Simulation summary

crystal, case, method, remark, Ru-C bond length (min) [angstrom], distance from Ru to its farthest bonded C neighbor [angstrom], vertical distance above the highest heavy atom of the adsorbate-free surface [angstrom]
adsorbate-free Ru (0001) facet, "Ru atom (bonded to 8 C) of intact adsorbed RuCpEt(CO)2, surface coverage 0.99 nm⁻²", r2SCAN+rVV10, "at best metastable, as a reacted form is lower", 1.98, 2.35, 2.4